Formula, System, Method, Remark, ¹⁷O NMR quadrupolar coupling parameter C_Q [MHz]
amorphous InGaZnO4, "O atom (bonded to 2 In and 1 Ga; 3.90 Å from the defect) at interstitial H (charge +1; as a hydroxyl; nearest metals In at 2.4 Å, In at 2.6 Å, Ga at 2.9 Å, In at 3.0 Å and Ga at 3.1 Å)", LAK on r2SCAN geometries, such values missed their lab check; a learned potential made the glass, 4.46